First-principles data

SiH(GeH$_{3}$)(OH)-GeH$_{3}$ + ClO⁻ reaction in aqueous solution (Si–Ge bond oxidation, SiGe cluster model), 3 additional explicit water molecules, 1 M etchant, stepwise oxidation, alternative to the lowest pathway found | LC-ωPBE-D3(BJ)/SMD//B3LYP-D4 (remark: this method missed its lab check; only the oxidant's O transfer was searched, and its Cl transfer may be much faster; ωB97M-V's barriers for Ge and SiGe are far above those from measured etch rates) | activation free energy at 25 °C (largest rise from the reactants or any earlier minimum): 66.2 kJ/mol
vitreous ZnSnO$_{3}$, reaction Zn-O + H2 → Zn-H + H-O of one molecule with one Zn-O bond, attack on Zn with 4 O ligands, at one bond of length 2.07 Å selected for a low TS, leaving O attached to 3 Zn and 1 Sn at 97°, 111° and 125° relative to the bond | transition-state theory on r2SCAN+rVV10 (remark: not checked against measurements; a learned potential made the glass; other bonds change too; the search is unsure in glasses with a metal; reducing the cations instead may be far more favourable; no tunnelling or back reaction) | log₁₀ k (k in s⁻¹, from the reactant complex, 400 °C): 10.2 | log₁₀ k (k in s⁻¹, from the reactant complex, 900 °C): 11.1
reaction WH2Cp2(g) + 20 N2O(g) → W(s) + 10 CO2(g) + 6 H2(g) + 20 N2(g) | ωB97M-V with measured sublimation enthalpies (remark: this method missed its lab check) | ΔH_298K for the reaction: -61.32 eV
monoclinic ZrO$_{2}$, pair made of gallium on the zirconium site and carbon on the oxygen site, charge 0, spin 1/2, on the O site with 3 Zr at a mean 2.09 Å, about C1 symmetry, nucleus: Zr with 7 O at 2.05 to 2.30 Å and 1 C at 2.76 Å, 2.76 Å from the atom with the most spin | DD-PBE0 on HSE06 geometries (remark: this charge is never the stable one) | ⁹¹Zr quadrupole coupling constant C$_{Q}$: -27.9 MHz | N↑ − N↓ in the atom's Voronoi cell: 0.043 electrons
AlHF$_{2}$ adsorbate on the Al/Ru-terminated RuAl(110) facet | detailed balance with unit sticking on optB88-vdW//rev-vdW-DF2 (remark: the same calculation in rev-vdW-DF2 missed its lab check on binding energies) | log10 k$_{des}$ (s⁻¹) at 200 °C: -10.6 | log10 k$_{des}$ (s⁻¹) at 300 °C: -5.8 | log10 k$_{des}$ (s⁻¹) at 400 °C: -2.5
gas-phase formation of WOCl$_{2}$I$_{2}$ and HCl from WOCl$_{3}$I and HI by protonolysis | ωB97X-D3(BJ) | activation entropy at 298 K and 1 bar relative to the separated reactants on the singlet surface: -157.5 J/(mol K) | ΔE$_{ZPE}$ (singlet TS minus separated reactants): -0.7 kJ/mol
CH$_{3}$N(CH$_{3}$)CH$_{2}$CHN(CH$_{3}$)CH$_{3}$* → CH$_{3}$N(CH$_{3}$)CH$_{2}$CH* + N(CH$_{3}$)$_{2}$* on Co/Si-terminated CoSi$_{2}$(110) | rev-vdW-DF2 | N–C distance in the transition state, breaking bond: 2.13 Å | abs(ν$_{imag}$) at the TS, rigid slab: 377 cm⁻¹ | total net Bader charge of the adsorbed species in the TS geometry: -1.07 e | zero-point energy correction to the forward activation energy: -0.11 eV
added Co atom in a-HfAl$_{2}$O$_{5}$, net charge 0, mean of the cells | DD-PBE0 on r2SCAN geometries (remark: not checked against measurements; a learned potential made the glass; charge or spin leaves the guest in some cells; an electronic state is unsure) | migration barrier over 10 Å from the lowest-energy site: 2.41 eV